First-principles data

hydroxylated rutile SnO2(110) with 4.7 terminal and 4.7 bridging OH per nm², 4.7 OH per nm² of which were then replaced by Br, surface area of 1.29 nm² per cell; r2SCAN+rVV10 (remark: sensitive to the slab's thickness); number of cleaved back bonds in the supercell: 0
Ge(111), with one Cl on each top Ge atom, after adsorbing 7.2 O per nm², reaction H2O(g) → O(surface) + H2(g), 1.25 nm² cell; r2SCAN+rVV10 (remark: this method missed its lab check on metals; a rebuilt layer, which a real surface needn't reach); avg. reaction energy, zero to current coverage: 0.22 eV
(-111) surface of HfF4, reaction Hf* + 4 F* + 2 CH3OH(g) → Hf vacancy + HfF2(OCH3)2(g) + 2 HF(g) at a top Hf atom (originally bonded to 6 F), surface area of 1.78 nm² per cell; r2SCAN+rVV10 (remark: this method missed its lab check on which materials etch); energy of the overall reaction per atom removed: 3.77 eV
SrTiO3 glass, reaction Sr-O + H2 → Sr-H + H-O of one molecule with one Sr-O bond, bond length 2.47 Å, site chosen for a low product, attacked atom Sr (8 O), leaving atom O (1 Ti, 2 Sr, at 102° and 117° to the bond); transition-state theory on r2SCAN+rVV10 (remark: not checked against measurements; a learned potential made the glass; other bonds change too; the search is unsure in glasses with a metal; reducing the cations instead may be far more favourable; the attacked bond doesn't fully break; a higher saddle may lie on the way; no tunnelling or back reaction); lg k at 400 °C (rate constant k in s⁻¹, reactant molecule already beside the bond): 9.6; decadic logarithm of the rate in s⁻¹, normalised per bond, with the dissolved molecules in equilibrium with 1 bar of gas at 400 °C: 0.1; lg k at 900 °C (rate constant k in s⁻¹, reactant molecule already beside the bond): 10.8; decadic logarithm of the rate in s⁻¹, normalised per bond, with the dissolved molecules in equilibrium with 1 bar of gas at 900 °C: 2.8
Si substituting for C near the SiO2/4H-SiC interfaces on the (0001) and (000-1) faces, model 3, interface 1: SiO2 on Si-face 4H-SiC(0001), depth in SiC: 0.7 Å, nearest neighbors of site: 4 Si; DFT-HSE06 (remark: one site in one model; this method missed its lab check); U_eff (q = +1): -0.09 eV
reaction Rh(acac)(cod)* → Rh(acac)* + cod* on Rh(111) precovered with 5.1 H per nm², 1.57 nm² cell, acac: acetylacetonate, cod: 1,5-cyclooctadiene; harmonic transition-state theory on rev-vdW-DF2 (remark: this method missed its lab check on clean surfaces' barriers; any barrier to entering the layer is left out; only an estimate, as no saddle converged; may be too fast, as any rise to the separated fragments isn't counted); log10 of the reactive sticking probability at 300 °C, assuming no blocking by the layer: 0.0
reaction AlH3(N(CH3)3)* → AlH3* + N(CH3)3* on Al/Co-terminated CoAl(110) precovered with 3.3 CH2CHCH2 per nm², in-plane cell area 0.91 nm²; RPBE//rev-vdW-DF2 (remark: the clean surface was searched harder than the layer; only an estimate, as no saddle converged; the top lies below the separated reactants or products); difference in gas-referenced transition-state energy between the covered and clean surfaces (covered − clean): 0.52 eV
amorphous mixed oxide of indium, gallium and zinc in the atomic proportions 4:1:1, O atom (bonded to 3 In and 1 Zn; to 4 In and 1 Zn without the defect; 2.87 Å from the defect) at an O vacancy holding one H (charge -1; as H on metal; the missing O was bonded to 4 In; nearest metals In at 1.6 Å, In at 2.0 Å, In at 2.3 Å, In at 2.7 Å and In at 3.8 Å); DFT-r2SCAN (remark: not checked against measurements; a learned potential made the glass; it may ionize in a larger cell; metals trap two of the electrons, and in HSE06 such forms are almost never as stable as charge +1; without the cell's charged background, about 0.2 eV higher per unit of positive charge; with the core hole its sign may differ); ΔEB(O 1s, initial state) with respect to the pristine-film O average: 0.14 eV; initial-state O 1s core-level binding energy shift relative to the same atom in the defect-free structure: -0.11 eV
a single Ni adatom at a close-packed step of V(110); transition-state theory on RPBE with PBEsol's prefactor (remark: the same calculation in r2SCAN+rVV10 missed its lab check on barriers; the adatom is metastable, as it's lower once it enters or rearranges the surface); terrace hopping rate per path at 25 °C: 9.6e+06 s⁻¹; terrace hopping rate per path at 100 °C: 1.1e+08 s⁻¹; terrace hopping rate per path at 250 °C: 1.9e+09 s⁻¹; terrace hopping rate per path at 400 °C: 9.1e+09 s⁻¹
the gas-phase protolysis MoH2(EtCp)2 + HI → MoH(EtCp)2I + H2; transition-state theory with Eckart tunneling on PBE0-D3(BJ)//ωB97X-D3(BJ) (remark: the same calculation in ωB97M-V missed its lab check on rates); log10 k at 100 °C (high-pressure limit, k in cm³ molecule⁻¹ s⁻¹): -22.9; log10 k at 200 °C (high-pressure limit, k in cm³ molecule⁻¹ s⁻¹): -20.9; log10 k at 300 °C (high-pressure limit, k in cm³ molecule⁻¹ s⁻¹): -19.6; log10 k at 400 °C (high-pressure limit, k in cm³ molecule⁻¹ s⁻¹): -18.6
In-Zn-O in the amorphous phase (In:Zn at. ratio 5:1), O atom (bonded to 4 In at 2.10 to 2.29 Å), defect-free quenched configuration #6; HSE06 on r2SCAN geometries (remark: such values missed their lab check; a learned potential made the glass); nuclear quadrupole coupling constant C_Q of ¹⁷O: 1.99 MHz
an antiparallel bilayer of CdI2-type ZnBr2 on SnSe2 in AbC CbA stacking, sites lettered from the bottom, anions in capitals, strained to a common lattice; DFT (LDA) (remark: not checked against measurements); stacking energy with respect to AbC AcB: 58.07 meV per unit cell; vertical distance between the nearest atomic planes of adjacent layers: 3.761 Å; electrostatic potential difference (vacuum above minus vacuum below): 63.6 mV
hydroxylated α-Al2O3(0001), with 15.3 bridging OH per nm², C atom (in a molecule with no bond to the surface; bonded to O and Co; one of 6 alike) of intact adsorbed dicobalt hexacarbonyl tert-butylacetylene, coverage 0.73 per nm²; r2SCAN on r2SCAN+rVV10 geometries; ground-state Bader charge of C: 0.99 e; initial-state C 1s CLS range over like atoms (max − min): 0.36 eV
zinc-blende SiGe (space group F-43m), interstitial Mn, an ordered alloy, charge +1, spin 2, about C3v symmetry, nucleus: Ge with 4 Si at 2.39 to 2.47 Å and 1 Mn at 2.83 Å, 2.83 Å from the atom with the most spin, mean of 3 alike; r2SCAN on HSE06 geometries (remark: the isotropic part lacks core polarization); ⁷³Ge isotropic HF parameter a: -2.04 MHz; ⁷³Ge anisotropic hf coupling A_aniso (A∥ = A_iso + 2A_aniso): 0.25 MHz
A-type La2O3, defect pair of Zr substituting for La and a H interstitial, ground-state structure at each charge state q; DFT-HSE06 (remark: not checked against measurements); relaxation volume in charge state +2 with the Fermi level at the valence band maximum: 3.5 Å3; relaxation volume (charge state +2, electron reservoir at the CBM): 5.1 Å3; dΔE_f/dε for (001) in-plane biaxial strain (positive in tension), q = +2, εF = 0 at the VBM: 80 meV/%; lowest slope of formation energy vs. tensile strain among defect orientations, uniaxial stress along [100], charge +2, Fermi level at the valence band maximum: -23 meV/%; maximum strain derivative of the defect formation energy over orientations, uniaxial tension along [100], charge state +2, Fermi level at the VBM: 32 meV/%
diffusive transport of silicon along the Σ3[1-10](111) symmetric tilt GB in tungsten (bcc); DFT-r2SCAN (remark: this method missed its lab check); [1-10] diffusion activation energy, migration plus any defect formation: 2.43 eV; [11-2] diffusion activation energy, migration plus any defect formation: 2.43 eV; activation energy difference relative to bulk diffusion, along the easiest direction: -2.83 eV; segregation-corrected activation energy difference, Qgb + E_seg − Q_bulk (easiest direction): -4.47 eV
Si2 Ti1 (space group Fddd, #70), freestanding 1.24 nm (010) film, a < b < c setting, 18 atomic layers, Si-terminated on both faces with the cut 0.72 Å above the next Ti layer, ordered H adlayer of 4.9 atoms/nm² on the top face, 300 K, current along [100], projected onto atomic spheres; DFT-r2SCAN; fraction of the ballistic conductance carried by layer 6 from the top (Si): 1.4 %; fraction of the ballistic conductance carried by layer 7 from the top (Si): 1.4 %; fraction of the ballistic conductance carried by layer 8 from the top (Ti): 11.7 %; fraction of the ballistic conductance carried by layer 9 from the top (Si): 1.3 %; fraction of the ballistic conductance carried by layer 10 from the top (Si): 1.3 %; fraction of the ballistic conductance carried by layer 11 from the top (Ti): 13.6 %
saddle point for the gas-phase SiH(CH3)3 + CH3SH → Si(CH3)3(SCH3) + H2 protonolysis reaction, on the singlet potential energy surface; ωB97X-D3(BJ); r(Si–H) for the bond being broken: 1.79 Å; MBO of the breaking Si–H bond: 0.39; r(H–S) for the bond being broken: 1.72 Å; MBO of the breaking H–S bond: 0.33; length of the developing silicon–sulfur bond: 2.54 Å; Mayer bond order (MBO) of the Si–S bond being formed: 0.60
Ga3AlP4 (space group P-43m), Ag on Al's site, an ordered alloy; DFT-HSE06; nearest-neighbour distance dNN of Ag (neighbour: P), charge +1: 2.48 Å; Δr(Ag) from the lattice site, q = +1: 0.01 Å; nearest-neighbour distance dNN of Ag (neighbour: P), charge 0: 2.42 Å; Δr(Ag) from the lattice site, q = 0: 0.09 Å; nearest-neighbour distance dNN of Ag (neighbour: P), charge -1: 2.43 Å; Δr(Ag) from the lattice site, q = -1: 0.02 Å
monoclinic HfO2, defect pair of Zr substituting for Hf and a Cu interstitial, charge +2, spin 1/2, about C1 symmetry, nucleus: Hf with 7 O at 2.04 to 2.23 Å and 1 Cu at 2.55 Å, 2.55 Å from the atom with the most spin, the lower in isotropic coupling's size of 2 such; DD-PBE0 on HSE06 geometries; integrated spin magnetization in the atom's Voronoi volume: -0.005 electrons
amorphous phase of Ru30W45N25, melt-and-quench method; r2SCAN on PBEsol geometries (remark: a learned potential made the glass); electronic DOS N(εF) per atom: 0.55 states/(eV atom)
In-Zn-O in the amorphous phase (In:Zn at. ratio 1:1), O atom (bonded to 4 In; 3.28 Å from the defect) at interstitial H (charge -1; as H on metal; nearest metals In at 1.8 Å, Zn at 2.6 Å, In at 3.1 Å, Zn at 3.1 Å and Zn at 3.1 Å); HSE06 on r2SCAN geometries (remark: such values missed their lab check; a learned potential made the glass; usually not the lowest form at this charge); nuclear quadrupole coupling constant C_Q of ¹⁷O: 3.09 MHz
α-quartz SiO2(10-10) with 7.6 vicinal silanols per nm², ordered monolayer of the aminosilane C16H37NSi (O-H* + R-SiMe2(NMe2) → O-SiMe2R* + HNMe2, R = dodecyl), 2.55 molecules per nm², 2 per cell; r2SCAN+rVV10 on rev-vdW-DF2 geometries (remark: not checked against measurements); grafting energy per molecule from the vapour onto the ungrafted surface (favourable when negative): -1.48 eV
C1 W1 (space group P-6m2, #187), interstitial Cl (Cl_i) diffusion, stable site: Cl in place of C, C pushed out, fastest path, close to isotropic, 1 bar partial pressure of Cl2, dilute, no compound forming; r2SCAN + harmonic transition-state theory (remark: not checked against measurements; the small cell strains the interstitial, raising its energy; the small cell strains the saddle, raising its energy; a lower path may have been missed); log10 P (permeability in atoms/m/s, T = 100 °C): -164.8; log10 P (permeability in atoms/m/s, T = 400 °C): -83.4; log10 P (permeability in atoms/m/s, T = 800 °C): -45.7
adsorbed HCO → adsorbed CH + adsorbed O on θ-CuAl2(101) with Al/Cu termination; optB88-vdW//rev-vdW-DF2 (remark: the same calculation in rev-vdW-DF2 missed its lab check; the surface itself rearranges); activation barrier relative to the adsorbed reactant: 0.07 eV
individual Al ad-atom on Al(111) whose topmost layer has one in four atoms replaced by Pd; transition-state theory on RPBE with r2SCAN+rVV10's prefactor (remark: not checked against measurements; the added element's arrangement is assumed; the prefactor is assumed, and may be tenfold off); single-path rate of place exchange between adatom and surface atom at 25 °C: 1.4e+07 s⁻¹; single-path rate of place exchange between adatom and surface atom at 100 °C: 2e+08 s⁻¹; single-path rate of place exchange between adatom and surface atom at 250 °C: 4.1e+09 s⁻¹; single-path rate of place exchange between adatom and surface atom at 400 °C: 2.2e+10 s⁻¹
Nb(110) with 0.8 Br/nm² on the terrace, etch step *NbBr2 + *Br → NbBr3(g) (the Nb is an adatom, and takes Br from the terrace), surface area of 1.23 nm² per cell; rev-vdW-DF2//r2SCAN+rVV10 (remark: not checked against measurements; the open-shell product is less sure); energy of reaction with the products at infinite separation: 6.12 eV; reaction energy of the product desorption step: 5.74 eV
the aqueous cleavage of the Ti-O bond of Ti(OH)F2-OTi(OH)3 (a cluster model of TiO2) by H3PO4, 3 further explicit waters, etchant at 1 mol/L, a path on which the metal first binds the new group; PBE0-D3(BJ)/SMD//B3LYP-D4 (remark: this method missed its lab check; the metal has fewer neighbors than in many solids, so may react far more easily than its film; the metal may hold too few waters; ωB97M-V's barriers on metals are below measured ones; forms with a further bridge, which can be much lower, were left out); overall free-energy barrier ΔG‡ (25 °C, largest climb from the reactants or any earlier minimum): 52.2 kJ mol⁻¹; per-bond log10 TST rate (rate in s⁻¹) for 1 M etchant at T = 25 °C: 3.7
fcc Ir, Σ5 (310)[001] symmetric tilt GB, pulled perpendicular to the grain boundary at fixed cross-section and 0 K, 44-site bicrystal cell, 3.9 Å across at minimum, grains 14 Å thick, energy cutoff of 450 eV; DFT-r2SCAN; ½(σxx + σyy) at peak σzz, z along the loading normal, tension positive: 17.4 GPa; shear stress on the boundary plane at the peak normal stress: 0.0 GPa
neutral 180-degree domain wall in single-layer TiOBr2 with the NbOI2 structure, started between two chains, two walls per 4 cells; DFT-PBEsol (remark: not checked against measurements; the wall may be at a saddle, and functionals differ widely); domain-wall energy per unit length (negative when stripes are favoured): 0.50 meV/Å; domain-wall width estimated from the steepest between-row gradient: 3.6 Å; max. polar off-centering between DWs divided by the monodomain value: 1
amorphous In-Zn oxide (In:Zn = 1:2), In atom (bonded to 6 O; 3.81 Å from the defect) at an O vacancy holding two H (charge 0; as two H on metals; the missing O was bonded to 2 In and 2 Zn; nearest metals Zn at 1.9 Å, In at 2.4 Å, Zn at 2.6 Å, In at 2.8 Å and Zn at 3.0 Å); DFT-r2SCAN (remark: such values missed their lab check, which had only other elements; a learned potential made the glass; the sign means little, as η is near 1); C_Q (e²qQ/h) of ¹¹⁵In: -183 MHz; quadrupolar asymmetry parameter ηQ: 0.95
the aqueous reaction HF + HfF3(NH2) → NH3 + HfF4, undissociated molecules at 1 mol/L in pure water, no explicit solvent; LC-ωPBE-D3(BJ)/SMD//B3LYP-D4 (remark: checked against only a few measurements; the continuum hydrates HF too weakly); Gibbs free energy of reaction at 25 °C: -116.7 kJ mol⁻¹